crystal	symmetry	system	theory	net μ_spin per cell [μ_B]	maximum spin magnetic moment on a single atom [μ_B]
Sc3InS6	R3	As substituting for S (site 2 of 2), 4.17% As	LDA	1	0.639